Simulation summary

1. OsSbSe in P21/c: DFT-r2SCAN bulk modulus B0 146 GPa
2. ZnRu2O6 (zinc ruthenium oxide) in P42/mnm: DFT-r2SCAN bulk modulus B0 211 GPa